| Formula | Space group | Case | Theory | Remark | Density of states within about 0.4 eV of the Fermi energy [states/eV per atom] |
|---|---|---|---|---|---|
| MgPd2Ag | P4/mmm | Au substituting for Pd, 1 in 16 | rev-vdW-DF2 | doubtful: the average over energy may be far from the value at the Fermi level itself, and can even change the other way | 0.336 |